r²SCAN predicts that an O atom (bonded to 2 In and 1 Zn; 3.26 Å from the defect) at interstitial H (charge -1; as a hydroxyl; nearest metals Ga at 2.4 Å, Zn at 2.6 Å, In at 2.8 Å, Ga at 3.1 Å and Zn at 3.3 Å) in amorphous InGaZnO4 (a-InGaZnO4) (remark: not checked against measurements; a learned potential made the glass; metals trap two of the electrons, and in HSE06 such forms are almost never as stable as charge +1; includes a lasting rearrangement of the glass; without the cell's charged background, about 0.2 eV higher per unit of positive charge; with the core hole its sign may differ) has an initial-state ΔBE(O 1s) vs. the O mean in the defect-free film of -0.17 eV and an initial-state contribution to the O 1s binding energy shift, referenced to the same atom with no defect present of -0.03 eV.
r²SCAN predicts that an O atom (bonded to 3 In; 3.22 Å from the defect) at interstitial H (charge -1; as H on metal; nearest metals In at 1.9 Å, In at 1.9 Å, Zn at 3.5 Å, Zn at 3.5 Å and In at 3.6 Å) in amorphous In-Ga-Zn oxide (In:Ga:Zn = 4:2:3) (remark: not checked against measurements; a learned potential made the glass; usually not the lowest form at this charge; includes a lasting rearrangement of the glass; without the cell's charged background, about 0.2 eV higher per unit of positive charge; with the core hole its sign may differ) has an initial-state ΔBE(O 1s) vs. the O mean in the defect-free film of -0.70 eV and an initial-state contribution to the O 1s binding energy shift, referenced to the same atom with no defect present of 0.06 eV.
r²SCAN predicts that an O atom (neighbours In at 2.05 Å (which has 4 O), In at 2.06 Å (6 O), In at 2.07 Å (6 O); 2.53 Å from the defect) at interstitial H (charge -1; as H on metal; nearest metals Zn at 1.6 Å, In at 1.9 Å, In at 2.9 Å, Zn at 3.1 Å and In at 3.5 Å) in amorphous In-Zn oxide (In:Zn = 5:1) (remark: not checked against measurements; a learned potential made the glass; usually not the lowest form at this charge; without the cell's charged background, about 0.2 eV higher per unit of positive charge; with the core hole its sign may differ) has an initial-state ΔBE(O 1s) vs. the O mean in the defect-free film of -0.59 eV and an initial-state contribution to the O 1s binding energy shift, referenced to the same atom with no defect present of -0.72 eV.
r²SCAN gives an O atom (bonded to 2 In, 1 Ga and 1 Zn; to 1 In, 1 Ga and 1 Zn without the defect; 2.54 Å from the defect) at an O vacancy holding one H (charge -1; as H on metal; the missing O was bonded to 1 In and 2 Ga; nearest metals Ga at 1.5 Å, In at 1.6 Å, Ga at 2.3 Å, Ga at 3.3 Å and Zn at 3.6 Å) in amorphous In-Ga-Zn oxide (In:Ga:Zn = 1:4:1) (remark: not checked against measurements; a learned potential made the glass; metals trap two of the electrons, and in HSE06 such forms are almost never as stable as charge +1; without the cell's charged background, about 0.2 eV higher per unit of positive charge; with the core hole its sign may differ) an initial-state ΔBE(O 1s) vs. the O mean in the defect-free film of -0.12 eV and an initial-state contribution to the O 1s binding energy shift, referenced to the same atom with no defect present of 0.04 eV.